DFT results

Within HISS, model 2 of the a-SiO2/a-InGaZnO4 interface with a nearby O vacancy and added Cl (d_int = 1.3 Å (in a-InGaZnO4, from interface #2)) (remark: one site in one model; a lower structure may be missing; not checked against measurements) is found to have a passivation reaction energy at the midgap Fermi level of amorphous InGaZnO4, chemical potential set by Cl2 molecules (negative if exothermic) of -0.62 eV and a ΔE_pass for HCl → passivated defect + 1/2 H2, EF at midgap of a-InGaZnO4 (negative = exothermic) of 0.40 eV.